Crystal, Case, Theory, C_Q(⁶⁹Ga) [MHz], Asymmetry parameter η, Local spin population from Voronoi analysis [electrons], net s-electron spin within the atom's projector augmented-wave sphere [electrons], PAW-sphere p spin population of the atom [electrons], Atomic d spin population ρ_d (PAW sphere) [electrons]
alpha-Al2O3, "pair made of Ga at the Al position and C at the O position, charge -1, spin 1/2, about C1 symmetry, nucleus: Ga with 1 C at 1.86 Å and 5 O at 1.92 to 2.20 Å, part of the defect, 1.86 Å from the atom with the most spin", HSE06, -58.8, 0.36, 0.016, -0.005, 0.002, 0.012